First-principles data

Crystal	Symmetry	Case	Functional	Remark	Result
delta′-Al3Li	No. 221	r2SCAN structure	LAK + Boltzmann transport with a constant relaxation time	the same calculation in r2SCAN missed its lab check on Hall coefficients for a constant mean free path; the mean Hall coefficient's sign depends on the scattering that is assumed	295 K ordinary Hall coeff. (low field, − for electrons, + for holes) 0.246 ×10⁻¹⁰ m³/C
gallium arsenide	-	arsenic self-interstitial (As(i)), in its lowest form at each charge	hybrid DFT (HSE06)	-	relaxation volume ΔV_rel of the 0 charge state 26.4 Å^3; minimum dE_f/dε over defect orientations for biaxial tensile strain in the (001) plane, charge state 0 -147 meV/%; biaxial strain coefficient of the defect formation energy ((001) plane, tensile positive), highest value over all orientations, charge state 0 -116 meV/%; strain derivative of the defect formation energy for uniaxial stress along [110] (tensile strain positive), charge state 0, minimum over defect orientations -107 meV/%; rate of change of the formation energy with uniaxial-stress tensile strain along [110], q = 0, highest value over orientations -6 meV/%
β-Si3N4(0001) with 6.0 OH and 6.0 NH per nm²	-	reaction N-H* + hexyne → N-(hexyne·H)* (hexyne = 3-hexyne), 1.50 nm² cell, gas at 10 Pa	transition-state theory on ωB97M-V//r2SCAN+rVV10	r2SCAN+rVV10 missed its lab check on sticking probabilities; a higher saddle may lie on the way; an unconfirmed saddle; the slab has a lower form; with estimated vibrations	log10(r_net / s⁻¹) per site at 150 °C, competing reactions neglected -39.6; log10(r_net / s⁻¹) per site at 250 °C, competing reactions neglected -32.1; log10(r_net / s⁻¹) per site at 350 °C, competing reactions neglected -26.9; log10(r_net / s⁻¹) per site at 450 °C, competing reactions neglected -23.2
perovskite SrTiO3 with 1 Zr for Ti in 4 formula units	-	(001) film at +3% biaxial strain, space group P1, pseudocubic axes a ≤ b	DFT (PBEsol)	the same calculation in PBEsol on the r2SCAN+rVV10 structure missed its lab check; for one orientation of the dopants	high-frequency dielectric constant along a 5.21; high-frequency dielectric constant along b 5.21; ε^∞_cc 5.50
a-SiO2 (4.1 OH/nm²)	-	reaction O-H* + WF6 → O-WF5* + HF at a full inhibitor layer of acetic acid (bound by AcOH + OH* → C2H3O2* + H2O; 3.4 per nm²), 1.45 nm² cell	HSE06-D3(BJ)//r2SCAN+rVV10	not checked against measurements; one patch of a glass that a learned potential made; the slab has a lower form	ETS relative to the separated reactants 1.69 eV; activation barrier from the adsorbed state 2.14 eV; transition-state energy difference between the inhibited and uninhibited surfaces (inhibited − uninhibited, each at its best site) 1.60 eV; reaction energy from the separated reactants to the adsorbed products 0.73 eV; reaction energy to the fully separated products, referenced to the separated reactants 0.88 eV
gas-phase dissociation MgH(OEt)⁻ → Mg(OEt)⁻ + H	-	-	ωB97M-V//ωB97X-D3(BJ)	not checked against measurements	D(0 K) 1.90 eV
(2×1)-reconstructed Si(100) with one H on every dimer atom after H→I exchange of 6.8 per nm²	-	removal of one surface atom as SiI(g), 1.18 nm² cell	RPBE//r2SCAN+rVV10	not checked against measurements; an upper bound	energy of removal at the most favourable site found, using surface ligands where any are needed 3.94 eV
Ti-doped wurtzite Al0.67Sc0.33N with Ti on 18.8% of cation sites and charge-compensating vacancies on 6.25% of cation sites	-	stress-free, one quasi-random Al20Sc16Ti9N48 cell	r2SCAN+rVV10	this method missed its lab check	high-frequency dielectric constant perpendicular to the c axis 6.06; ion-clamped dielectric constant parallel to c 6.79